First-principles data

| compound | space group | system | functional | remark | static k value | experimental value |
|---|---|---|---|---|---|---|
| LuInO₃ | P2₁/m, no. 11 | - | PBEsol | - | 9.7 | - |
| 2H-SiC | P6₃mc, no. 186 | - | r2SCAN+D4 | - | 10.0 | SiC (phase not stated): static permittivity = 9.7 (substrate material) |
| columbite TiO₂ | - | - | r2SCAN+D3(BJ)-ATM | - | 61.7 | TiO2 (phase not stated): static permittivity = 100 (typical value) |
| Ca2NF | Fd-3m | - | r²SCAN | - | 16.9 | - |
| MgZn₂Se₂Te | Cm, no. 8 | - | PBEsol | - | 9.7 | - |
| Ba₂SrO₃ | Cmcm, no. 63 | at 6 GPa | r²SCAN | - | 15.8 | - |
| CuNbO₃ | C2/m, no. 12 | (001) biaxial strain, ε = +1.6% | r²SCAN | doubtful | 18.2 | - |
| Sc₂HfZrN₂O₄ | C2, no. 5 | - | PBEsol | - | 105.9 | - |
| RhAl₃S₆ | R3̄, no. 148 | +1.6% [0001] uniaxial strain | PBEsol | doubtful | 17.2 | - |
| Ba4PoTe3 | Pm-3m | - | r²SCAN | - | 11.7 | - |
| RbCsAg₃AuP₂ | Cm, no. 8 | - | PBEsol | doubtful | 14.2 | - |
| Mg₂Cd₂SeS₃ | Imm2, no. 44 | - | PBEsol | - | 25.8 | - |
| MgLa₂SiO₆ | C2/m, no. 12 | - | PBEsol | - | 24.7 | - |
| TaNO | I4₁md, no. 109 | (001) biaxial strain, ε = -0.75% | r²SCAN | - | 29.7 | - |
| MgY₂HfO₆ | R3, no. 146 | - | PBEsol | - | 15.7 | - |
| BeZnCdTe₃ | Cc, no. 9 | - | r²SCAN | - | 10.2 | - |
| Li2TaNb5O16 | P1 | - | r²SCAN | - | 30.1 | - |
| HgMoO₄ | C2/c, no. 15 | - | PBEsol | - | 12.9 | - |
| AgCuAl₂Te₄ | I4̄, no. 82 | +3% (100) biaxial strain, out-of-plane dimension fixed | PBEsol | doubtful | 12.1 | - |
| CdMg₃Te₄ | Pmm2, no. 25 | - | SG4 | - | 8.7 | - |
| KNa₂LaI₆ | R3, no. 146 | (0001) biaxial strain, ε = +0.5% | r²SCAN | - | 6.6 | - |
| ZnBeSi2As4 | I-4 | - | PBEsol | doubtful | 13.1 | - |
| CaBiAsO₆ | P312, no. 149 | (112̄0) biaxial strain, ε = -0.5% | r²SCAN | - | 11.2 | - |
| SrTeSO6 | R3 | - | r2SCAN+D3(BJ)-ATM | - | 4.1 | - |
| AuZn₂AlTe₄ | I4̄2m, no. 121 | - | r²SCAN | doubtful | 11.7 | - |
| CsAlTe2 | C2/c | - | r²SCAN | - | 8.0 | - |
| KLaSrF6 | P3 | - | r²SCAN | doubtful | 11.0 | - |
| Ag4Cl3Br | Pm-3m | - | PBEsol | - | 13.6 | - |
| MgCu₂SiSe₄ | Pmn2₁, no. 31 | -2.4% [010] uniaxial strain | PBEsol | doubtful | 10.4 | - |
| CuAg₂C₃N₃S₃ | Cm, no. 8 | +3.6% (001) biaxial strain, out-of-plane dimension fixed | PBEsol | - | 6.2 | - |
| CaMgSF₂ | P4mm, no. 99 | - | PBEsol | - | 8.8 | - |
| BaCaSbBr | R3̄m, no. 166 | - | PBEsol | - | 11.1 | - |